Simulation summary

the reaction HCOOH* → HCOO* + H* on Ru(0001) precovered with 1.3 PhEt per nm², 1.59 nm² cell, PhEt: ethylbenzene; rev-vdW-DF2 (remark: not checked against measurements); surface reaction energy ΔE, each adsorbate in its own cell: -1.24 eV
SiH<sub>2</sub>N(CH<sub>3</sub>)<sub>2</sub>(ads) → N(CH<sub>3</sub>)<sub>2</sub>(ads) + SiH<sub>2</sub>(ads) on Mo(111); rev-vdW-DF2 (remark: not checked against measurements); surface reaction energy ΔE, each adsorbate in its own cell: -0.06 eV
amorphous SiO2 with 4.1 OH per nm², reaction APTES → SiC9H23NO3(H)* (in which the surface's O-H bond parts, with what it took from the surface in brackets; APTES = (3-aminopropyl)triethoxysilane), 1.45 nm² cell; r2SCAN+rVV10 (remark: not checked against measurements; one patch of a glass that a learned potential made; the slab has a lower form); ΔE, separated reactants → adsorbed products: -1.96 eV